Calculated properties

According to PET-OMat-S (machine-learned potential), Al5P2Sb3 (Imm2, No. 44) has a Voigt–Reuss–Hill shear modulus of 34.00 GPa, an aggregate Young's modulus Y (VRH) of 85.63 GPa, a highest phonon frequency at q = 0 for the cell used in the calculation of 410.2 cm^-1, a Poisson's ratio νH in the Hill approximation of 0.259, a HV (empirical estimate) of 5.134 GPa and an aggregate compressional wave velocity VP of 5.401 km/s.
At the r²SCAN+SOC level, the (010) Ag3BrI2 surface (Imm2, No. 44) (t_film = 20.2 Å) (remark: doubtful: it includes the strain energy of another functional's geometry) shows a surface energy γ of 0.1 J/m².
According to MACE-MPA-0 (machine-learned potential), RuIrCuAl (P4mm) has a Voigt–Reuss–Hill shear modulus of 94.10 GPa, an aggregate Young's modulus Y (VRH) of 245.1 GPa, a C11 of 365.2 GPa, a C12 of 115.8 GPa, a C13 of 178.9 GPa and a C33 of 217.7 GPa.
At the r²SCAN+rVV10 level, neutral iridium on the titanium site (IrTi) in Ti2CrIr (P4/mmm, No. 123) (supercell of 32 atoms) shows an electron spin polarization in an energy window around EF of -49.50 % and a max. atomic spin moment ms of 1.631 Bohr magnetons.
According to DFT-r2SCAN, Ta2MoSi2C5 (P3m1) has an electronic density of states near the Fermi level (within about 0.4 eV) of 0.407 states/eV per atom.
At the r²SCAN+rVV10 level, the (11-20) surface of Ni3AuInBi (P3m1) (4.4 Å film) shows a surface energy γ of 1.0 J/m².
At the DFT-r2SCAN level, SrCuAl2 (R-3m, No. 166) shows an electronic density of states near the Fermi level (within about 0.4 eV) of 0.536 states/eV per atom.
At the DFT-PBEsol level, the (100) triiron aluminide surface (I4/mmm, No. 139) (t_film = 6.0 Å) shows a surface energy γ of 2.5 J/m².